{"compound": "rearranged form of α-cristobalite SiO2(101) with NH2", "system": "recoil ejection of Si(NH2) from the surface, kick along the outward normal to the group Si(NH2) as a whole, which has 3 Si-O bonds to the surface and whose Si lies 2.35 Å below the highest atom, 1.63 nm² cell at 0 K", "method": "r²SCAN molecular dynamics", "remark": "not checked against measurements; a weaker kick already tears the group apart; the threshold for a recoil of one of its atoms alone could be quite different", "minimum recoil energy for ejection [eV]": 25.1, "ratio of the threshold recoil energy T_th to the fixed-atom removal energy E_rem": 1.59}
{"compound": "pristine Al(111) after an uptake of 1.2 Br atoms nm⁻²", "system": "recoil ejection of Br from the surface, outermost Br coordinated to 1 Al of the surface, kicked straight out along the normal, lateral cell area 0.83 nm², 0 K", "method": "r²SCAN molecular dynamics", "remark": "this method missed its lab check on differences between elements' cohesive energies", "threshold recoil energy at which the Br leaves as BrAl [eV]": 3.55}
{"compound": "pristine Mo(100) after an uptake of 7.6 S atoms nm⁻²", "system": "recoil ejection of MoS from the surface, whole MoS group kicked away from the surface along its normal, ligands shared with neighbours included, 9 Mo-Mo, 3 Mo-S and 4 S-Mo surface bonds, Mo 1.25 Å below the topmost atom, 0.79 nm² slab cell at 0 K", "method": "r²SCAN molecular dynamics", "remark": "this method missed its lab check on differences between elements' cohesive energies; it probably has to squeeze past another atom; the threshold for a recoil of one of its atoms alone could be quite different", "minimum recoil energy for ejection [eV]": 9.80, "ratio of the threshold recoil energy T_th to the fixed-atom removal energy E_rem": 1.07}